{"compound": "Mo at the Al site near the interface of a-Al2O3 on ML MoS2", "system": "5.0 Å into the amorphous Al2O3 from interface 1, at a site bonded to 4 O", "method": "HSE06+D3(BJ)", "remark": "one site in one model; includes a wider rearrangement of the stack; not converged with the cell's size; this method missed its lab check; includes rebonding", "vertical level above valence band of monolayer MoS2 (charge +2 to +1) [eV]": 2.30, "relaxation energy after the vertical transition (charge +2 to +1) [eV]": 1.11, "vertical level above valence band of monolayer MoS2 (charge +1 to +2) [eV]": 0.09, "relaxation energy after the vertical transition (charge +1 to +2) [eV]": 1.10, "mass-weighted displacement ΔQ between the charge states (+2/+1) [amu^½ Å]": 7.5}